Calculated properties

When wurtzite BiIn is calculated with r2SCAN+rVV10, the size of the Bi NMR quadrupolar coupling C_Q is 19.7 MHz and the highest zero-field quadrupole resonance frequency of the Bi nuclei is 3.28 MHz.